Calculated properties

SevenNet-l3i5 (machine-learned potential) run on MgZn2Al2O6 (R3m) finished: bulk modulus B = 161 GPa